Computed values

PET-OMAD-S (machine-learned potential) run on WMoN2 (Pnnm) (remark: doubtful: the cells may differ in a second way, such as a distortion that only some of them made, so their differences needn't come from the stated change) finished: E − E(Cm ordering) = 9.226 meV atom⁻¹
PET-OMAD-S (machine-learned potential) run on monoclinic HfTaC2 (C2/m, #12), P4/mmm-type ordering finished: E − E(Cm ordering) = 13.71 meV atom⁻¹
GGA-PBE run on triclinic InGa2AlSb4 (P1, #1), P1 site ordering, fraction of unlike pairs = 60% finished: E − E(Cm ordering) = 0.292 meV atom⁻¹
DFT-LDA run on Ge2BiSbTe5 (P1), P1 order with 67% unlike pairs (remark: doubtful: it includes the strain energy of another functional's geometry) finished: E − E(Cm ordering) = -0.958 meV atom⁻¹
r2SCAN meta-GGA run on monoclinic CoCu (C2/m, #12), R-3m-type ordering (remark: doubtful: it includes the strain energy of another functional's geometry) finished: E − E(Cm ordering) = -17.89 meV atom⁻¹
GGA-PBEsol run on triclinic Ge2Sb2Te5 (P1, #1), P1 site ordering, fraction of unlike pairs = 44% (remark: doubtful: it includes the strain energy of another functional's geometry) finished: E − E(Cm ordering) = -2.300 meV atom⁻¹
GFN1-xTB (tight binding) run on triclinic SnC8Si (P1, #1), P1 site ordering, fraction of unlike pairs = 60% finished: E − E(Cm ordering) = 26.86 meV atom⁻¹
Stillinger-Weber (force field) run on Zn4S2SeTe (P1), P1 order with 54% unlike pairs finished: E − E(Cm ordering) = -0.175 meV atom⁻¹
PET-OMAD-S (machine-learned potential) run on triclinic In3AlP3As (P1, #1) finished: E − E(Cm ordering) = 0.753 meV atom⁻¹
GGA-PBEsol run on tetragonal ScInN2 (I41/amd, #141) finished: E − E(Cm ordering) = 2.093 meV atom⁻¹
SevenNet-l3i5+D3(BJ) (machine-learned potential) run on monoclinic Y2GeSiO7 (C2/m, #12), C2/m site ordering, fraction of unlike pairs = 0% finished: E − E(Cm ordering) = 0.112 meV atom⁻¹
PET-OMAD-S (machine-learned potential) run on orthorhombic GaAlAs2 (Pmn21, #31) finished: E − E(Cm ordering) = -0.523 meV atom⁻¹
RPBE run on orthorhombic Li3PSeS3 (Aem2, #39) (remark: doubtful: it includes the strain energy of another functional's geometry) finished: E − E(Cm ordering) = 0.682 meV atom⁻¹
GGA-PBEsol run on triclinic Sc2AlGaN4 (P-1, #2), P-1 site ordering, fraction of unlike pairs = 80% (remark: doubtful: it includes the strain energy of another functional's geometry) finished: E − E(Cm ordering) = 2.530 meV atom⁻¹
PET-OMAD-S (machine-learned potential) run on triclinic Sc3Al2InN6 (P-1, #2), P-1 site ordering, fraction of unlike pairs = 36% finished: E − E(Cm ordering) = -7.935 meV atom⁻¹
PET-OMAD-S (machine-learned potential) run on monoclinic GaAl2Sb3 (Cc, #9) finished: E − E(Cm ordering) = 0.341 meV atom⁻¹
GFN1-xTB (tight binding) run on orthorhombic GaAl2P3 (Cmc21, #36), Cmc21 site ordering, fraction of unlike pairs = 44% finished: E − E(Cm ordering) = 1.686 meV atom⁻¹
DFT-LDA run on monoclinic W2Se3S (Pm, #6) (remark: doubtful: it includes the strain energy of another functional's geometry) finished: E − E(Cm ordering) = 1.704 meV atom⁻¹
r2SCAN meta-GGA run on triclinic MgCd2HgS4 (P1, #1), P1 site ordering, fraction of unlike pairs = 67% (remark: doubtful: it includes the strain energy of another functional's geometry) finished: E − E(Cm ordering) = -1.084 meV atom⁻¹
DFT-LDA run on triclinic GeSiN2O (P1, #1), P1 site ordering, fraction of unlike pairs = 52% finished: E − E(Cm ordering) = 1.463 meV atom⁻¹
BLYP run on rhombohedral ScAlN2 (R-3m, #166) (remark: doubtful: it includes the strain energy of another functional's geometry) finished: E − E(Cm ordering) = -25.60 meV atom⁻¹
LAK run on monoclinic Zn4Te3S (Cc, #9), P1 site ordering, fraction of unlike pairs = 42% (remark: doubtful: it includes the strain energy of another functional's geometry) finished: E − E(Cm ordering) = -3.860 meV atom⁻¹
GFN1-xTB (tight binding) run on Ga3PAs2 (Cm), Imm2 order finished: E − E(Cm ordering) = -0.866 meV atom⁻¹
r2SCAN meta-GGA run on trigonal CrMoN2 (P-3m1, #164), P-3m1 site ordering, fraction of unlike pairs = 62% (remark: doubtful: it includes the strain energy of another functional's geometry) finished: E − E(Cm ordering) = 4.141 meV atom⁻¹
PBE+U run on monoclinic Zn2VAsO7 (C2/m, #12), C2/m site ordering, fraction of unlike pairs = 0% (remark: doubtful: it includes the strain energy of another functional's geometry) finished: E − E(Cm ordering) = 12.25 meV atom⁻¹
PET-OMAD-S (machine-learned potential) run on InGa3AlN5 (P1), P1 order with 60% unlike pairs finished: E − E(Cm ordering) = 11.22 meV atom⁻¹
GGA-PBE run on triclinic SnGeSb2Te5 (P1, #1), P1 site ordering, fraction of unlike pairs = 44% (remark: doubtful: it includes the strain energy of another functional's geometry) finished: E − E(Cm ordering) = -0.452 meV atom⁻¹
PET-OMat-S (machine-learned potential) run on triclinic SnGe2Te3 (P1, #1), P1 site ordering, fraction of unlike pairs = 56% finished: E − E(Cm ordering) = -0.454 meV atom⁻¹
PET-OMat-S (machine-learned potential) run on orthorhombic MgZnO2 (Pmc21, #26) finished: E − E(Cm ordering) = -0.707 meV atom⁻¹
HSE06+D3(BJ) run on Ga4PAs2Sb (P1), P1 order with 60% unlike pairs (remark: doubtful: it includes the strain energy of another functional's geometry) finished: E − E(Cm ordering) = -1.585 meV atom⁻¹
DFT-LDA run on triclinic ZnCd3S3Se (P1, #1), P1 site ordering, fraction of unlike pairs = 46% (remark: doubtful: it includes the strain energy of another functional's geometry) finished: E − E(Cm ordering) = -1.139 meV atom⁻¹
GGA-PBE run on orthorhombic NbWCN (Pmn21, #31) (remark: doubtful: it includes the strain energy of another functional's geometry) finished: E − E(Cm ordering) = -11.54 meV atom⁻¹